{"compound": "methylated a-SiO2 representing SiOCH, with surface densities of 2.8 nm⁻² for Si-CH3 and 1.4 nm⁻² for OH", "system": "full inhibitor layer of HCOOH (bound by HCOOH + OH* → CHO2* + H2O), 1.4 molecules per nm² in a 1.45 nm² surface cell", "method": "r2SCAN+rVV10", "remark": "another form might fill its gaps; one patch of a glass that a learned potential made; the full layer is unfavourable at 200 °C and 100 Pa; the slab may have a lower form", "highest occupied Kohn-Sham eigenvalue of the slab, measured from the vacuum level [eV]": -7.33, "lowest unoccupied eigenvalue of the slab, aligned to the vacuum level [eV]": -1.69}